First-principles data

DFT (PBEsol) gives ordered Ga0.5Al0.5P in #115 a lowest optical phonon at the zone centre (negative if imaginary) of 90.24 cm⁻¹, a mean lattice thermal conductivity at 300 K of 40.60 W/(m K), a lattice thermal conductivity across the c axis at 300 K of 45.17 W/(m K), a lattice thermal conductivity along the c axis at 300 K of 31.45 W/(m K) and a mean lattice thermal conductivity at 300 K with a single isotope of each element of 41.70 W/(m K). DFT (r2SCAN) predicts that CuLuSe2 in #156 (remark: doubtful) has a lowest optical phonon at the zone centre (negative if imaginary) of 36.83 cm⁻¹.